First-principles data

1. C5H12N2S (C2/c): r²SCAN+rVV10 calculated direct gap E<sub>g</sub>^dir 3.47 eV
2. C<sub>6</sub>H<sub>15</sub>N<sub>3</sub>O<sub>10</sub>P<sub>2</sub> (No. 4): HSE calculated direct gap E<sub>g</sub>^dir 5.98 eV, calculated energy gap including spin-orbit interaction 5.98 eV
3. WMo<sub>3</sub>Se<sub>2</sub>S<sub>6</sub> (No. 187): HSE calculated direct gap E<sub>g</sub>^dir 1.26 eV, calculated energy gap including spin-orbit interaction 1.12 eV, calculated direct band gap with SOC 1.12 eV
4. Rb<sub>3</sub>Ag<sub>3</sub>MgCl<sub>8</sub> (No. 166): HSE calculated direct gap E<sub>g</sub>^dir 4.41 eV, calculated energy gap including spin-orbit interaction 4.27 eV